The $\mathrm{Nb_{Ta}}$ defect (site 1 of 2) in hexagonal Pb1 S6 Ta3 in #193 (1 of 12 replaced) was studied in rev-vdW-DF2, where its DOS within ~0.4 eV of E$_F$ equals 0.321 states/eV per atom.
Within DFT (r2SCAN), tetragonal Pd1 Rh2 Sn1 in #139 is found to have a DOS within ~0.4 eV of E$_F$ of 1.067 states/eV per atom.